Calculated properties

reaction MoO2(acac)2* → MoO2(acac)* + acac* on Mo(110) precovered with 5.7 CH3 per nm², 1.75 nm² cell, acac: acetylacetonate by rev-vdW-DF2 (remark: this method missed its lab check on clean surfaces' barriers; only an estimate, as no saddle converged) → ETS − EIS, with the adsorbed reactant as initial state 1.67 eV, transition-state energy referenced to the vapor-phase reactant -2.20 eV, ETS(covered) − ETS(clean), both relative to the gas phase 3.76 eV
the reaction NHNH* → 2 NH* on Ir(100) by r2SCAN+rVV10//rev-vdW-DF2 (remark: the same calculation in rev-vdW-DF2 missed its lab check) → ETS − EIS, with the adsorbed reactant as initial state 0.62 eV, transition-state energy referenced to the vapor-phase reactant -2.99 eV
reaction Ru(dmbd)(CO)3* → Ru(dmbd)(CO)2* + CO* on Al-terminated RuAl(100) precovered with 1.9 CH3CH(CH2)CH3 per nm², 1.61 nm² cell, dmbd: 2,3-dimethylbutadiene by RPBE//rev-vdW-DF2 (remark: the saddle has no imaginary mode on a rigid slab; the reactant is unbound in this method, so this means little) → ETS − EIS, with the adsorbed reactant as initial state 0.74 eV
elementary step NH2NH* + * → NHNH* + H* on Rh(100) by rev-vdW-DF2 (remark: this method missed its lab check) → ETS − EIS, with the adsorbed reactant as initial state 0.62 eV
elementary step HCOOH* → CHOH* + O* on Ru(10-15) precovered with 1.8 cyclopentadienyl groups per nm², supercell area of 1.69 nm² by RPBE//rev-vdW-DF2 → ETS − EIS, with the adsorbed reactant as initial state 0.92 eV, reverse Ea relative to isolated adsorbed products 1.68 eV